First-principles data

CuPt₂Mo (P4/mmm) by MS-B86bl -> formation energy -0.33 eV/atom